Computed values

[r2SCAN on r2SCAN+rVV10 geometries] a-SiCN:H with 39 at.% H (modeled as Si36N22C28H54), reaction Si-H + NH3 → Si-NH2 + H2 of one molecule with one Si-H bond, at one 1.49 Å bond picked as typical, with the attacked Si bonded to 2 H and 2 C, and the leaving H to 1 Si (remark: not checked against measurements; the glass is a bond-switching model; includes a lasting rearrangement of the glass): ΔE(free molecule + empty glass → pre-reaction complex) = -0.02 eV
[rev-vdW-DF2] Si2H6 on acac-precovered Ru(0001) (2.5 acac/nm²), 1.59 nm² cell, acac: acetylacetonate (remark: this method missed its lab check on clean surfaces; an adsorbate has partly split; an adsorbed state may be short-lived; it may split as it lands): adsorbate binding energy (negative = attractive) = -4.11 eV
[harmonic transition-state theory on r2SCAN+rVV10//rev-vdW-DF2] reaction Sc(acac)3* → Sc(acac)2* + acac* on Sc/Si-terminated ScSi(010) (axes c < a < b), acac: acetylacetonate (remark: the same calculation in rev-vdW-DF2 missed its lab check on barriers; the program warned about an electronic state): log10(k1/s⁻¹), forward step, T = 200 °C = 3.1, log10(k1/s⁻¹), forward step, T = 300 °C = 5.0, log10(k1/s⁻¹), forward step, T = 400 °C = 6.4, log10(k_rev/s⁻¹) at 300 °C, per site at unit coverages = -2.2, log10 of the fraction of gas-phase collisions with the surface that lead to reaction at 300 °C = 0.0
[DFT (r2SCAN)] low quartz (silicon(IV) oxide), iridium substituting for silicon, net spin 2 μB at charge -1 and 1 μB at charge -2 (remark: such barriers missed their lab check, and real ones can be far lower): height of the crossing point above the initial-state minimum in the configuration coordinate diagram, electron capture at q = -1 = 0.01 eV, Marcus activation energy for electron capture by the defect in charge state -1 = 0.00 eV
[HSE06 on r2SCAN geometries] amorphous In-Ga-Zn oxide (In:Ga:Zn = 2:3:1), Zn atom (bonded to 5 O; 2.59 Å from the defect) at interstitial H (charge +1; as a hydroxyl; nearest metals Ga at 2.6 Å, Zn at 2.6 Å, Ga at 2.6 Å, Ga at 2.9 Å and Ga at 3.3 Å) (remark: such values missed their lab check; a learned potential made the glass): electric quadrupole interaction constant C_Q(⁶⁷Zn) = 8.6 MHz
[ωB97M-V//ωB97X-D3(BJ)] electron-impact fragmentation of OsO2F2 gas into the cation OsOF2⁺ and the atomic anion O⁻ (remark: not checked against measurements): Eth (thermochemical, 0 K) = 12.90 eV
[optB88-vdW//rev-vdW-DF2] CH3C(CH2)OH(ads) on CoSi2(110) with Co/Si termination (remark: the same calculation in rev-vdW-DF2 missed its lab check on binding energies): adsorption Gibbs free energy ΔG_ads(T, p) at T = 200 °C and p = 10 Pa, harmonic approximation = 0.02 eV, adsorption Gibbs free energy ΔG_ads(T, p) at T = 300 °C and p = 10 Pa, harmonic approximation = 0.31 eV, adsorption Gibbs free energy ΔG_ads(T, p) at T = 400 °C and p = 10 Pa, harmonic approximation = 0.60 eV
[DFT (r2SCAN)] one added water molecule (whole or as two hydroxyls) in amorphous In-Ga oxide (In:Ga = 1:5), at a site beside a void where it rests at charge 0 as two hydroxyls, with O bonded to Ga at 1.89 Å, In at 2.20 Å, Ga at 2.26 Å, and O bonded to Ga at 1.93 Å, Ga at 1.94 Å (remark: a learned potential made the glass; not checked against measurements, and a related check on crystals missed; one site in one model): energy difference ΔE (two hydroxyls minus intact molecule) = -0.67 eV
[ωB97M-V//ωB97X-D3(BJ)] addition reaction WO2Cl2 + CH3OH → WO(CH3O)(OH)Cl2 in the gas phase: κ_Eck at 100 °C for the highest-lying TS = 5.3, κ_Eck at 200 °C for the highest-lying TS = 2.7, κ_Eck at 300 °C for the highest-lying TS = 1.9, κ_Eck at 400 °C for the highest-lying TS = 1.6
[LAK + Landauer transport] Cu at the Σ11 (113)[1-10] symmetric tilt grain boundary in fcc Rh, substituting for Rh, 2.78 solute atoms per nm² (remark: the same calculation in r2SCAN missed its lab check on pure metals' clean boundaries; may not be converged): excess specific resistance relative to the clean boundary = 0.085 fΩ m², RA product = 0.271 fΩ m², mean reflection coefficient for electrons = 39.3 %, conductance per area from the Landauer formula = 1.450 ×10¹⁵ S/m²
[rev-vdW-DF2] titanium incorporated at one aluminum lattice site in the surface plane of Al-terminated gamma-phase TiAl(110), indices of the four-atom cell: z(Ti) − z(top atoms of clean surface) = 0.10 angstrom, off-centre displacement of the titanium atom = 0.10 angstrom, r(Ti–nearest Al) = 2.79 angstrom, d(Ti–nearest Ti) = 2.79 angstrom, Ti Bader charge = 0.34 e, max. host atom displacement = 0.06 angstrom
[r2SCAN+rVV10] cation–anion codoped Pca2₁ Hf0.5Zr0.5O2 (Nb on 6.25% of cation sites, N on 3.12% of anion sites), stress-free, one quasi-random Hf15Zr15Nb2O62N2 cell: volume per cation site = 33.42 Å3, mean polar displacement of the anions from their fluorite sites = 0.282 angstrom
[r2SCAN+rVV10] single Ir atom on freestanding 1H-phase WSe2 monolayer with two Se vacancies on opposite faces at nearest sites, where it lands (remark: this method missed its lab check): out-of-plane distance from the centre plane of the sheet = 1.84 angstrom
[HSE06 on r2SCAN geometries] amorphous In-Ga-Zn oxide (In:Ga:Zn = 3:1:1), O atom (bonded to 2 In, 1 Ga and 1 Zn at 1.91 to 2.51 Å), defect-free, quenched sample 3 (remark: such values missed their lab check; a learned potential made the glass): ¹⁷O C_Q = 2.04 MHz
[DFT (r2SCAN)] diamond cubic Si [Fd-3m], B on Si's site next to Zn on Si's site, net spin 0 μB at charge -1 and 1 μB at charge -2 (remark: the pair isn't bound at some charges; such values missed their lab check): E_rel (q = -1, from the q = -2 geometry) = 0.16 eV, Huang–Rhys factor in charge state -1, starting from the geometry of charge state -2 = 13, accepting-mode phonon energy ħΩ for charge state -1, along the -1/-2 configuration coordinate = 13 meV, E_rel (q = -2, from the q = -1 geometry) = 0.23 eV, Huang–Rhys factor in charge state -2, starting from the geometry of charge state -1 = 13, accepting-mode phonon energy ħΩ for charge state -2, along the -1/-2 configuration coordinate = 18 meV
[r2SCAN+rVV10] tetragonal (P42/nmc) HfO2 with Mg on 3.12% of the cation sites and compensating vacancies on 1.56% of the O sites, stress-free, one quasi-random Hf31MgO63 cell: mean Bader net atomic charge on magnesium = 1.77 e, mean Bader net atomic charge on hafnium = 2.74 e, mean Bader net atomic charge on oxygen = -1.37 e
[DFT (PBEsol)] wz-ZnO with Mg on 50% of all cation sites, ordered into alternate cation layers along c, stress-free, Zn24Mg24O48 cell, single domain (remark: not checked against measurements): elastic modulus C11 = 198 GPa, elastic modulus C12 = 112 GPa, elastic modulus C13 = 99 GPa, elastic modulus C33 = 170 GPa, elastic modulus C44 = 43 GPa
[r2SCAN+rVV10//rev-vdW-DF2] the reaction CH3C(CH)CH* → CH3CCH* + CH* on Al/Ir-terminated IrAl(110) (remark: the same calculation in rev-vdW-DF2 missed its lab check): activation energy from the adsorbed reactant = 1.20 eV
[RPBE on r2SCAN+rVV10 geometries] Cs/1T-PtSe2 monolayer with one upper-face Se monovacancy (one Cs atom, no substrate) (remark: not checked against measurements): Ea for penetration of the sheet from above, from the landing site = 5.29 eV, activation energy for passing through the sheet from below, starting from the landing site = 4.90 eV
[LDA on rescaled PBEsol geometries] NiSi2 (nickel disilicide), A step (close-packed, with a square microfacet) on the (111) surface, fluorite structure, unreconstructed, terrace ending in a whole Si-Ni-Si layer, one layer high, from the vicinal (112) surface with terraces 8.8 Å wide, second lowest-energy edge termination in PBEsol at midway chemical potentials, whose least coordinated atom is Si with 5 neighbours, with 1 more Si atom per period than the crystal and its terraces would have (remark: rough, as it depends on the slab's thickness; such dipoles came out smaller than the few measured ones): step dipole moment per repeat unit (positive when it reduces the work function) = -0.125 D
[ωB97X-D3(BJ)] gaseous MoOF3, name: trifluorooxomolybdenum: minimum stockholder (Hirshfeld) spin population at an individual F atom = 0.03, highest Hirshfeld atomic spin density on any F atom = 0.08
[PBEsol on HSE06 geometries] HfZrO4 [Pc], interstitial O, polar orthorhombic phase, Hf and Zr in alternate (001) planes, charge +1, spin 1/2, about C1 symmetry, nucleus: O with 1 O at 1.31 Å, 1 Hf at 2.14 Å and 1 Zr at 2.21 Å, part of the defect and with the most spin (remark: this charge is never the stable one; the sign means little, as η is near 1): ¹⁷O quadrupolar coupling constant CQ = -12.9 MHz
[B3LYP-D4/C-PCM with no outer waters] aqueous [Co(C2H7NO)(H2O)4]²⁺, octahedral, quartet, ligand bound by 1 alcohol OH and 1 amine N, protonated at coordinated alcohol O; ligand, in any protonation state: ethanolamine: Co–N_amine bond distance = 2.117 angstrom, bond length from Co to the ligand's alcohol OH = 2.157 Å, minimum Co–O(H2O) bond distance = 2.124 angstrom, d_max(Co–OH2) = 2.148 angstrom
[r2SCAN + SOC] SrAu2Ge2 [I4/mmm, no. 139], r2SCAN structure: (ρ₀λ)_a, constant mean free path = 17.0 ×10⁻¹⁶ Ω m², ρ₀λ product along c (constant mean free path approximation) = 11.4 ×10⁻¹⁶ Ω m², ρ0λ from the directionally averaged conductivity in the constant-mean-free-path approximation = 14.6 ×10⁻¹⁶ Ω m²
[DLPNO-CCSD(T)/CBS//B3LYP-D4 plus ωB97M-V/SMD solvation] aqueous reaction with reactants H2O2 and GaCl2(SbH2)(H2O) and products H2O and GaCl2(OSbH2)(H2O), undissociated molecules at 1 mol/L in pure water, no explicit solvent (remark: checked against only a few measurements): reaction free energy at 25 °C = -353.5 kJ mol⁻¹
[LAK ΔSCF on r2SCAN geometries] non-crystalline In-Zn oxide of metal composition In:Zn = 1:1, Zn atom (with a share of the trapped electrons; neighbours O at 1.95, 1.97 and 2.01 Å; nearest metal In at 2.65 Å; 4.96 Å from the defect) at interstitial H (charge -1; as a hydroxyl; nearest metals Zn at 2.3 Å, In at 2.5 Å, In at 2.6 Å, In at 2.8 Å and In at 2.8 Å) (remark: not checked against measurements; a learned potential made the glass; metals trap two of the electrons, and in HSE06 such forms are almost never as stable as charge +1; includes a lasting rearrangement of the glass; without the cell's charged background, about 0.2 eV higher per unit of positive charge): Zn 2p core-level binding energy shift relative to the Zn average in the defect-free film = -0.18 eV
[r2SCAN+rVV10//rev-vdW-DF2] the reaction Me-amd* + N2H4* → HMe-amd* + NH2NH* on Cu(111), HMe-amd: N,N'-dimethylacetamidine, Me-amd: N,N'-dimethylacetamidinate (remark: the same calculation in rev-vdW-DF2 missed its lab check): Ea relative to separately adsorbed reactants = 0.45 eV
[rev-vdW-DF2] isolated Co adatom on clean β-Mo2N(001): nearest N neighbor distance in the transition-state geometry of the most favorable hop = 2.23 angstrom, perpendicular height at the transition state for the most favourable hop, referenced to the clean surface's highest atom = 1.41 angstrom, Bader charge at the transition state of the lowest-barrier hop = -0.09 e, Hirshfeld spin moment (absolute value) of the diffusing adatom at the top of the lowest hopping barrier = 1.31 μ_B
[RPBE on r2SCAN geometries] interstitially incorporated Ir in amorphous Cu50Ta50, relaxed from the largest voids, mean over sites (remark: not checked against measurements; a learned potential made the glass; other atoms move most in some hops): solution energy at the transition state of the lowest-barrier hop (bulk Ir reference) = 0.89 eV
[PBE0-D3(BJ)//ωB97X-D3(BJ)] dissociative ionization of gas-phase TaO2Br by electron impact to give TaO2⁺ + Br + 2e⁻ (remark: not checked against measurements): Eth (thermochemical, 0 K) = 12.61 eV
[ωB97M-V//ωB97X-D3(BJ)] gas-phase dissociation V(NEtMe)3⁻ → V(NEtMe)2 + NEtMe⁻ (remark: not checked against measurements): ΔE of dissociation at 0 K = 3.14 eV
[r2SCAN+rVV10] Si30C10O55H30 model of organosilicate glass (SiCOH) with a methyl-to-silicon ratio of 1:3, reaction Si-CH3 + HCl → Si-Cl + CH4 of one molecule with one Si-CH3 bond, at one 1.84 Å bond picked for a low transition state, with the attacked Si bonded to 3 O and 1 C, and the leaving C to 3 H and 1 Si at angles of 111°, 111° and 111° to the bond, in the product (remark: the glass is a bond-switching model): Bader charge on the attacked Si atom = 3.21 e, Bader charge of the chlorine from the molecule = -0.77 e